First-principles data

compound	case	theory	remark	result
clean Si(100)-p(2×2) surface with asymmetric dimers	C atom (bonded to H and 2 C, and to Si of the surface) of intact adsorbed CoCp(CO)2, areal coverage of 0.85 per square nanometer	r2SCAN on r2SCAN+rVV10 geometries	partly dissociated, with a bond stretched by over 18%	Bader atomic charge q(C) in the electronic ground state -0.58 e; final-state partial charge on C from Bader analysis, including the charge of the core hole -1.29 e; adsorbate's uptake of Bader electrons in response to core ionisation (overstates the charge transfer) 0.36
dissociative attachment of a free electron to BaI2 (gas phase, products BaI⁻ and I)	-	r2SCAN-D4//ωB97X-D3(BJ)	not checked against measurements	thermodynamic threshold energy at 0 K 2.91 eV
amorphous Si2N2O with 1.7 NH2, 3.4 OH and 3.4 NH per nm²	reaction NH2* + H2O2 → OOH* + NH3 (surface group's replacement), lateral cell area of 1.18 nm²	transition-state theory on rev-vdW-DF2//r2SCAN+rVV10	not checked against measurements; its edge-sharing tetrahedra may be unusually reactive; one patch of a glass that a learned potential made	log10 k (s⁻¹) for barrier crossing from the adsorbed state, 300 °C 4.9; log10 k (s⁻¹) for barrier crossing from the adsorbed state, 400 °C 5.8
transition state in the aqueous cleavage of the Y-O bond of YCl2(H2O)-OY(OH)2(H2O) (a cluster model of Y2O3) by acid hydrolysis with H3O⁺	3 further explicit waters, etchant at 1 mol/L, hydrolysis; at this point: Y-O breaks	B3LYP-D4/C-PCM	-	Y–O(leaving group) distance 3.198 Å; abs(ν_imag) 75 cm-1
gas-phase electron-impact dissociative ionization e + GaClBr2 → GaClBr⁺ + Br + 2e	-	ωB97M-V//ωB97X-D3(BJ)	not checked against measurements	thermodynamic threshold energy at 0 K 11.40 eV
the reaction Ru(dmpd)* + H* → Ru* + Hdmpd* on Ru(10-11)	Hdmpd: 2,4-dimethyl-1,3-pentadiene, dmpd: 2,4-dimethylpentadienyl	r2SCAN+rVV10//rev-vdW-DF2	this method puts whole depositions too far uphill	reaction energy with each species adsorbed separately 0.68 eV
near-interface Si dangling bond (three Si–C back bonds) in SiO2/4H-SiC(1-100) after H addition	0.4 Å from interface 2, 4H-SiC side	HISS	one site in one model; shallow levels aren't counted; a lower structure may be missing; the defect moves or rebonds away from this site	stable charge state q at E_F = E_V (4H-SiC) 1 e; stable charge state for E_F at the 4H-SiC conduction band minimum 0.00 e
fcc Cu(111) capped with a thin melt-quenched Si3N4 layer	47 atoms/nm² layer, averaged over 2 samples, 89 Å² surface cell	LAK + Boltzmann transport	the same calculation in r2SCAN missed its lab check; a learned potential made the layer	diffuse scattering fraction 1 - p (0 for specular scattering) 0.908; slope of film resistivity versus inverse thickness per surface, thick-film limit 10.67 μΩ cm nm